First-principles data

According to AM05, CaSiTeO₆ (P6̄c2) (+3% axial strain in the [0001] direction) has a total energy per atom referenced to zero strain of 4.318 meV/atom and a tension-positive uniaxial stress of 4.150 GPa.
According to EAM (force field), Pt3Pd (I4/mmm) (+3% biaxial strain in the (001) plane, other dimensions held) has a total energy per atom referenced to zero strain of 43.70 meV/atom and an avg. in-plane stress (+ = tension) of 13.95 GPa.